First-principles data

Compound & System & Theory & Interlayer binding energy E$_{b}$ of the two sheets [J m⁻²] \\
\hline
ordered In$_{0.5}$Ga$_{0.5}$Te & 2D sheet, two layers, parallel, Te over Te & SevenNet-l3i5+D3(BJ) (machine-learned potential) & 0.170 \\